Compound, Case, Theory, Remark, Result
a-InGaZnO (In:Ga:Zn = 1:2:1), "O atom (neighbours Ga at 1.87 Å (which has 4 O), Zn at 2.08 Å (4 O), In at 2.18 Å (6 O), In at 2.40 Å (6 O); 2.6 Å from the defect) at an O vacancy (charge +2; the missing O was bonded to 1 In and 2 Ga; nearest metals In at 2.4 Å, Ga at 2.4 Å, Zn at 2.7 Å, Zn at 2.8 Å and Zn at 3.0 Å)", HSE06 on r2SCAN geometries, such values missed their lab check; a learned potential made the glass, ¹⁷O quadrupolar coupling constant C_Q -3.34 MHz; quadrupolar asymmetry parameter η_Q 0.85
a-InZnO (In:Zn = 1:5), "O atom (bonded to 1 In and 3 Zn; 2.70 Å from the defect) at interstitial H (charge +1; as a hydroxyl; nearest metals Zn at 2.4 Å, Zn at 2.4 Å, Zn at 2.5 Å, In at 2.7 Å and Zn at 2.7 Å)", DFT-r2SCAN, such values missed their lab check; a learned potential made the glass, ¹⁷O quadrupolar coupling constant C_Q -2.46 MHz; quadrupolar asymmetry parameter η_Q 0.69
a-InZnO (In:Zn = 2:1), "O atom (bonded to 3 In and 1 Zn; 3.02 Å from the defect) at an O vacancy (charge +2; the missing O was bonded to 3 In and 1 Zn; nearest metals In at 2.3 Å, In at 2.5 Å, In at 2.6 Å, In at 2.8 Å and Zn at 2.9 Å)", DFT-r2SCAN, such values missed their lab check; a learned potential made the glass; includes a lasting rearrangement of the glass, ¹⁷O quadrupolar coupling constant C_Q -1.45 MHz; quadrupolar asymmetry parameter η_Q 0.05
a-InGaZnO (In:Ga:Zn = 10:1:1), "O atom (bonded to 3 In and 1 Zn; 3.85 Å from the defect) at an O vacancy holding one H (charge +1; as H on metal; the missing O was bonded to 2 Ga and 1 Zn; nearest metals Ga at 1.8 Å, Zn at 1.9 Å, Ga at 2.8 Å, Ga at 3.2 Å and In at 3.5 Å)", DFT-r2SCAN, such values missed their lab check; a learned potential made the glass, ¹⁷O quadrupolar coupling constant C_Q 2.73 MHz; quadrupolar asymmetry parameter η_Q 0.67
a-GaZnO (Ga:Zn = 2:1), "O atom (bonded to 3 Ga and 1 Zn; 3.48 Å from the defect) at interstitial H (charge +1; as a hydroxyl; nearest metals Ga at 2.5 Å, Ga at 2.6 Å, Ga at 2.7 Å, Zn at 2.9 Å and Ga at 2.9 Å)", DFT-r2SCAN, such values missed their lab check; a learned potential made the glass; includes a lasting rearrangement of the glass, ¹⁷O quadrupolar coupling constant C_Q -3.47 MHz; quadrupolar asymmetry parameter η_Q 0.44
a-Ga2O3, "O atom (bonded to 4 Ga; to 3 Ga without the defect; 2.85 Å from the defect) at interstitial H (charge -1; as a hydroxyl; nearest metals Ga at 2.4 Å, Ga at 2.5 Å, Ga at 2.7 Å, Ga at 2.7 Å and Ga at 2.8 Å)", DFT-r2SCAN, such values missed their lab check; a learned potential made the glass; metals trap two of the electrons, ¹⁷O quadrupolar coupling constant C_Q 3.89 MHz; quadrupolar asymmetry parameter η_Q 0.44
amorphous In-Ga oxide (In:Ga = 1:5), "O atom (bonded to 3 Ga; 2.51 Å from the defect) at an O vacancy holding two H (charge +2; as one H on metal and a hydroxyl; the missing O was bonded to 1 In and 2 Ga; nearest metals Ga at 1.8 Å, Ga at 1.9 Å, In at 2.3 Å, Ga at 3.1 Å and Ga at 3.3 Å)", HSE06 on r2SCAN geometries, such values missed their lab check; a learned potential made the glass, ¹⁷O quadrupolar coupling constant C_Q 3.74 MHz
a-InGaZnO (In:Ga:Zn = 2:1:3), "O atom (bonded to 1 In and 3 Zn; 3.65 Å from the defect) at interstitial H (charge -1; as H on metal; nearest metals Zn at 1.7 Å, In at 1.8 Å, Zn at 2.7 Å, Zn at 2.8 Å and Zn at 3.0 Å)", LAK on r2SCAN geometries, such values missed their lab check; a learned potential made the glass; usually not the lowest form at this charge; includes a lasting rearrangement of the glass, ¹⁷O quadrupolar coupling constant C_Q 1.50 MHz
a-InGaO (In:Ga = 1:2), "O atom (bonded to 1 In and 2 Ga; 1.80 Å from the defect) at interstitial H (charge +1; as a hydroxyl; nearest metals Ga at 2.6 Å, Ga at 2.6 Å, Ga at 2.7 Å, Ga at 3.1 Å and In at 3.3 Å)", HSE06 on r2SCAN geometries, such values missed their lab check; a learned potential made the glass; includes a lasting rearrangement of the glass, ¹⁷O quadrupolar coupling constant C_Q -4.01 MHz
a-InGaZnO (In:Ga:Zn = 1:3:2), "O atom (bonded to 2 In, 1 Ga and 1 Zn; 3.43 Å from the defect) at an O vacancy (charge 0; the missing O was bonded to 2 In and 1 Ga; nearest metals In at 1.3 Å, In at 1.8 Å, Ga at 2.9 Å, Zn at 3.3 Å and Zn at 3.5 Å)", HSE06 on r2SCAN geometries, such values missed their lab check; a learned potential made the glass, ¹⁷O quadrupolar coupling constant C_Q -2.88 MHz
amorphous Ga-Zn oxide (Ga:Zn = 5:1), "O atom (bonded to 3 Ga; 2.72 Å from the defect) at an O vacancy (charge 0; the missing O was bonded to 2 Ga and 1 Zn; nearest metals Zn at 1.6 Å, Ga at 1.7 Å, Ga at 1.7 Å, Ga at 3.2 Å and Ga at 3.7 Å)", LAK on r2SCAN geometries, such values missed their lab check; a learned potential made the glass, ¹⁷O quadrupolar coupling constant C_Q 6.60 MHz
a-InGaZnO (In:Ga:Zn = 2:3:1), "O atom (bonded to 3 Ga; 2.84 Å from the defect) at an O vacancy holding one H (charge -1; as H on metal; the missing O was bonded to 2 In and 2 Ga; nearest metals In at 1.6 Å, In at 2.1 Å, Ga at 2.2 Å, Ga at 2.3 Å and Zn at 3.4 Å)", LAK on r2SCAN geometries, "such values missed their lab check; a learned potential made the glass; metals trap two of the electrons, and in HSE06 such forms are almost never as stable as charge +1", ¹⁷O quadrupolar coupling constant C_Q 5.29 MHz
amorphous In-Ga-Zn oxide (In:Ga:Zn = 5:1:3), "O atom (bonded to 1 Ga and 3 Zn at 1.87 to 2.11 Å), defect-free, quenched sample 5", r2SCAN with semicore states, "such values missed their lab check; a learned potential made the glass; the sign means little, as η is near 1", ¹⁷O quadrupolar coupling constant C_Q -2.81 MHz
a-GaZnO (Ga:Zn = 1:2), "O atom (bonded to 1 Ga and 3 Zn at 1.88 to 2.17 Å), defect-free, melt-quenched sample 5", LAK on r2SCAN geometries, such values missed their lab check; a learned potential made the glass, ¹⁷O quadrupolar coupling constant C_Q 1.75 MHz
a-InGaZnO (In:Ga:Zn = 5:1:6), "O atom (bonded to 2 In and 2 Zn; to 2 In and 1 Zn without the defect; 3.29 Å from the defect) at an O vacancy with one H 2.5 Å away (charge -1; as H on metal; the missing O was bonded to 3 In; the metals nearest to the vacant site are In at 1.9 Å, In at 2.2 Å, In at 2.4 Å, In at 2.5 Å and Ga at 3.6 Å)", HSE06 on r2SCAN geometries, "such values missed their lab check; a learned potential made the glass; it may ionize in a larger cell; metals trap two of the electrons, and in HSE06 such forms are almost never as stable as charge +1; includes a lasting rearrangement of the glass", ¹⁷O quadrupolar coupling constant C_Q 4.16 MHz
a-InGaZnO (In:Ga:Zn = 2:2:1), "O atom (bonded to 1 In, 1 Ga and 1 Zn; to 1 In and 2 Ga without the defect; 3.69 Å from the defect) at interstitial H (charge +1; as a hydroxyl; nearest metals In at 2.7 Å, Zn at 2.9 Å, In at 3.0 Å, Zn at 3.0 Å and In at 3.0 Å)", LAK on r2SCAN geometries, such values missed their lab check; a learned potential made the glass; includes a lasting rearrangement of the glass, ¹⁷O quadrupolar coupling constant C_Q 4.52 MHz
a-InGaZnO (In:Ga:Zn = 3:1:1), "O atom (bonded to 2 In and 1 Ga; 3.65 Å from the defect) at an O vacancy (charge 0; the missing O was bonded to 2 In and 1 Ga; nearest metals In at 1.6 Å, Ga at 1.7 Å, In at 2.2 Å, In at 3.1 Å and Zn at 3.5 Å)", DFT-r2SCAN, such values missed their lab check; a learned potential made the glass, ¹⁷O quadrupolar coupling constant C_Q 3.54 MHz; quadrupolar asymmetry parameter η_Q 0.58
amorphous InGaZnO4 cooled from the melt at 270 K/ps, "O atom (bonded to 2 In and 1 Zn; 3.66 Å from the defect) at an O vacancy with one H 3.6 Å away (charge -1; as H on metal; the missing O was bonded to 2 In and 1 Ga; the metals nearest to the vacant site are Zn at 1.5 Å, In at 1.9 Å, Zn at 2.1 Å, Zn at 2.6 Å and Ga at 3.0 Å)", DFT-r2SCAN, "such values missed their lab check; a learned potential made the glass; metals trap two of the electrons, and in HSE06 such forms are almost never as stable as charge +1; includes a lasting rearrangement of the glass", ¹⁷O quadrupolar coupling constant C_Q 4.99 MHz; quadrupolar asymmetry parameter η_Q 0.48
a-InZnO (In:Zn = 1:3), "O atom (bonded to 1 In and 3 Zn; 3.63 Å from the defect) at interstitial H (charge +1; as a hydroxyl; nearest metals Zn at 2.2 Å, Zn at 2.5 Å, In at 2.7 Å, In at 2.8 Å and Zn at 2.8 Å)", LAK on r2SCAN geometries, such values missed their lab check; a learned potential made the glass, ¹⁷O quadrupolar coupling constant C_Q 3.41 MHz
a-InZnO (In:Zn = 5:1), "O atom (bonded to 4 In; 2.96 Å from the defect) at an O vacancy (charge 0; the missing O was bonded to 3 In and 1 Zn; nearest metals In at 2.0 Å, In at 2.2 Å, In at 2.5 Å, Zn at 3.3 Å and In at 3.5 Å)", HSE06 on r2SCAN geometries, such values missed their lab check; a learned potential made the glass; it may ionize in a larger cell, ¹⁷O quadrupolar coupling constant C_Q -2.46 MHz
a-InGaO (In:Ga = 1:1), "O atom (of a hydroxyl; neighbours In at 2.22 Å (which has 5 O), In at 2.23 Å (5 O), In at 2.23 Å (6 O); H at 1.019 Å; 1.02 Å from the defect) at interstitial H (charge +1; as a hydroxyl; nearest metals Ga at 2.4 Å, In at 2.6 Å, In at 2.6 Å, In at 2.7 Å and In at 2.9 Å)", HSE06 on r2SCAN geometries, such values missed their lab check; a learned potential made the glass, ¹⁷O quadrupolar coupling constant C_Q -3.30 MHz; quadrupolar asymmetry parameter η_Q 0.84
a-InGaO (In:Ga = 2:1), "O atom (bonded to 3 In and 1 Ga at 1.99 to 2.25 Å), defect-free, melt-quenched sample 4", r2SCAN with semicore states, such values missed their lab check; a learned potential made the glass, ¹⁷O quadrupolar coupling constant C_Q 2.52 MHz
amorphous Ga-Zn oxide (Ga:Zn = 1:5), "O atom (of a hydroxyl; neighbours Zn at 2.03 Å (which has 4 O), Zn at 2.07 Å (5 O), Zn at 2.24 Å (4 O); H at 0.993 Å; 0.99 Å from the defect) at interstitial H (charge -1; as a hydroxyl; nearest metals Zn at 2.2 Å, Zn at 2.3 Å, Zn at 2.3 Å, Zn at 2.4 Å and Zn at 2.5 Å)", DFT-r2SCAN, "such values missed their lab check; a learned potential made the glass; it may ionize in a larger cell; metals trap two of the electrons, and in HSE06 such forms are almost never as stable as charge +1", ¹⁷O quadrupolar coupling constant C_Q -5.06 MHz; quadrupolar asymmetry parameter η_Q 0.47
a-GaZnO (Ga:Zn = 1:1), "O atom (bonded to 1 Ga and 3 Zn; 2.83 Å from the defect) at an O vacancy holding one H (charge +1; as H on metal; the missing O was bonded to 2 Ga and 2 Zn; nearest metals Ga at 1.8 Å, Ga at 2.1 Å, Zn at 2.4 Å, Zn at 2.4 Å and Zn at 3.5 Å)", DFT-r2SCAN, such values missed their lab check; a learned potential made the glass, ¹⁷O quadrupolar coupling constant C_Q -2.73 MHz; quadrupolar asymmetry parameter η_Q 0.21
a-InGaZnO (In:Ga:Zn = 1:1:4), "O atom (bonded to 4 Zn; 3.14 Å from the defect) at an O vacancy with one H 4.2 Å away (charge -1; as H on metal; the missing O was bonded to 4 Zn; the metals nearest to the vacant site are Zn at 1.5 Å, Zn at 1.7 Å, In at 2.1 Å, Zn at 2.7 Å and Zn at 3.3 Å)", HSE06 on r2SCAN geometries, "such values missed their lab check; a learned potential made the glass; it may ionize in a larger cell; metals trap two of the electrons, and in HSE06 such forms are almost never as stable as charge +1", ¹⁷O quadrupolar coupling constant C_Q -2.44 MHz
a-InGaZnO (In:Ga:Zn = 1:4:1), "O atom (bonded to 1 In and 2 Ga; 3.22 Å from the defect) at interstitial H (charge +1; as a hydroxyl; nearest metals Ga at 2.4 Å, Zn at 2.5 Å, In at 2.6 Å, In at 2.8 Å and Zn at 3.4 Å)", HSE06 on r2SCAN geometries, such values missed their lab check; a learned potential made the glass, ¹⁷O quadrupolar coupling constant C_Q 6.72 MHz
amorphous In-Ga-Zn oxide (In:Ga:Zn = 1:3:6), "O atom (bonded to 1 In, 1 Ga and 1 Zn at 1.81 to 2.13 Å), defect-free, quenched sample 5", LAK on r2SCAN geometries, "such values missed their lab check; a learned potential made the glass; the sign means little, as η is near 1", ¹⁷O quadrupolar coupling constant C_Q -3.63 MHz
a-InZnO (In:Zn = 1:2), "O atom (bonded to 2 In and 2 Zn; 2.45 Å from the defect) at an O vacancy with one H 2.9 Å away (charge -1; as H on metal; the missing O was bonded to 1 In and 3 Zn; the metals nearest to the vacant site are Zn at 1.5 Å, Zn at 1.6 Å, Zn at 1.9 Å, In at 2.7 Å and In at 2.9 Å)", HSE06 on r2SCAN geometries, "such values missed their lab check; a learned potential made the glass; metals trap two of the electrons, and in HSE06 such forms are almost never as stable as charge +1", ¹⁷O quadrupolar coupling constant C_Q 2.88 MHz
a-InGaO (In:Ga = 3:1), "O atom (bonded to 4 In at 2.09 to 2.31 Å), defect-free, melt-quenched sample 8", r2SCAN with semicore states, such values missed their lab check; a learned potential made the glass, ¹⁷O quadrupolar coupling constant C_Q 1.43 MHz
amorphous In-Ga-Zn oxide (In:Ga:Zn = 1:1:2), "O atom (bonded to 1 Ga and 3 Zn at 1.88 to 2.13 Å), defect-free, quenched sample 8", r2SCAN with semicore states, such values missed their lab check; a learned potential made the glass, ¹⁷O quadrupolar coupling constant C_Q -2.07 MHz
amorphous In-Ga-Zn oxide (In:Ga:Zn = 4:1:1), "O atom (bonded to 2 In and 1 Ga; 2.60 Å from the defect) at an O vacancy holding two H (charge +2; as one H on metal and a hydroxyl; the missing O was bonded to 3 In and 1 Zn; nearest metals In at 2.1 Å, In at 2.3 Å, Zn at 2.3 Å, In at 2.6 Å and Ga at 3.3 Å)", LAK on r2SCAN geometries, such values missed their lab check; a learned potential made the glass, ¹⁷O quadrupolar coupling constant C_Q 3.19 MHz
amorphous In-Ga-Zn oxide (In:Ga:Zn = 3:2:1), "O atom (bonded to 2 In and 2 Ga; 3.06 Å from the defect) at interstitial H (charge +1; as a hydroxyl; nearest metals Ga at 2.4 Å, In at 2.6 Å, Ga at 2.7 Å, Ga at 3.1 Å and Ga at 3.2 Å)", DFT-r2SCAN, such values missed their lab check; a learned potential made the glass; includes a lasting rearrangement of the glass, ¹⁷O quadrupolar coupling constant C_Q 2.45 MHz; quadrupolar asymmetry parameter η_Q 0.83